First-principles data

V<sub>2</sub>TaC<sub>2</sub> (R-3m, #166); r²SCAN, harmonic; lowest optical phonon at Γ (negative if imaginary) by r2SCAN: 160 cm⁻¹; highest phonon at Γ without the LO shift by r2SCAN: 641 cm⁻¹; lowest phonon among the waves that double the cell (negative if imaginary) by r2SCAN: 53 cm⁻¹; most imaginary phonon (negative, or 0 if there is none) by r2SCAN: 0 cm⁻¹; top of the phonon spectrum by r2SCAN: 715 cm⁻¹; mean phonon frequency by r2SCAN: 390 cm⁻¹
BaGe<sub>6</sub> (Cmcm, #63), (100) slab; DFT-r2SCAN; work function: 3.74 eV
Al<sub>2</sub>Cu<sub>2</sub>Te<sub>3</sub>S (C2, #5); DFT-HSE06; net moment: 0.00 μB per atom
BeRh<sub>2</sub>Ti (Fm-3m, #225), (311) slab; DFT-r2SCAN; work function: 4.10 eV
WZnN<sub>2</sub> (P6<sub>3</sub>mc, #186); DFT-HSE06; computed least direct gap: 1.95 eV
Ir<sub>2</sub>Tm<sub>3</sub>Si<sub>3</sub> (Cmcm, #63), (041) slab; DFT-r2SCAN; surface energy: 1.46 J/m²
stannite GaZn<sub>2</sub>CuSe<sub>4</sub> (I-42m, #121), (110) slab; r²SCAN+rVV10; semilocal electron affinity: 4.29 eV; semilocal ionisation energy: 5.35 eV
chalcopyrite AgAlS2 (I-42d); r²SCAN+rVV10 (remark: no self-trapped carrier was found); hole self-trapping energy: 0.00 eV
Ca4Pd3Cu (Pmm2), interstitial Si; DFT-r2SCAN; change of the cell's net moment with one Si atom added: 0.00 μB
AlLa<sub>5</sub>Si<sub>2</sub>O<sub>13</sub> (Pm, #6); DFT-r2SCAN; density: 5.49 g/cm³; energy above competing phases: 5 meV/atom; cohesive energy: 6.91 eV/atom
FeMnB (C2/m, #12); DFT-r2SCAN; net moment: 0.00 μB per atom
RhPdPb4 (I422); DFT-PBEsol; volume: 22.2 Å³ per atom
half-Heusler PdYSb (F-43m, #216); DFT-r2SCAN; net moment: 0.00 μB per atom
angelellite (Fe<sub>4</sub>O<sub>11</sub>As<sub>2</sub>); r²SCAN+U; energy of the cheapest swap of two unlike atoms: 2.14 eV
Zn<sub>2</sub>SrTe<sub>3</sub> (Cc, #9); a fit to the RPA's screening (on r²SCAN's bands); inverse range of the screening: 1.15 Å⁻¹
RuLaBa<sub>2</sub>O<sub>6</sub> (C2/m, #12), interstitial He; DFT-r2SCAN; binding energy of one added He atom: -1.10 eV; volume that one added He atom takes up: 4.8 Å³; change of the cell's net moment with one He atom added: 0.00 μB